{"compound": "wurtzite AlN", "space_group": "P63mc", "system": "Zr on Al's site next to a vacancy of Al, charge +1, spin 3/2, about Cs symmetry", "method": "DD-PBE0 on HSE06 geometries", "remark": "the ground state is unsure", "total aluminum spin population [electrons]": 0.03, "total nitrogen spin population [electrons]": 2.98, "total zirconium spin population [electrons]": -0.01}
{"compound": "α-Al₂O₃", "space_group": "R3̄c, #167", "system": "complex of the O self-interstitial and an Y-on-Al substitution, spin-1/2 center with charge -1 and roughly C1 symmetry", "method": "PBEsol on HSE06 geometries", "remark": "this charge is never the stable one", "total aluminum spin population [electrons]": -0.01, "total oxygen spin population [electrons]": 0.99, "total yttrium spin population [electrons]": 0.02}